## polar orthorhombic HfO2 (space group 29) with cation-site Mg at 3.12% and compensating O vacancies on 1.56% of the O sublattice, (111)-oriented film, ε = -3% (biaxial), one Hf31MgO63 special quasirandom structure, monodomain, x1 along the long cell axis, x3 along P referenced to fluorite
PBEsol results
remark: not checked against measurements
piezoelectric constant e33: -1.85 C/m²
piezoelectric constant e31: -0.97 C/m²
piezoelectric constant e32: -1.53 C/m²
piezoelectric constant e15: -0.12 C/m²
piezoelectric constant e24: 0.75 C/m²

## polar orthorhombic Hf0.5Zr0.5O2 (space group 29) with cation-site Ba at 3.12% and compensating O vacancies on 1.56% of the O sublattice, (001)-oriented film, ε = -2% (biaxial), one Zr16Hf15BaO63 special quasirandom structure, monodomain, x1 along the long cell axis, x3 along P referenced to fluorite
r2SCAN results
remark: not checked against measurements; functionals disagree widely
piezoelectric constant e33: -0.75 C/m²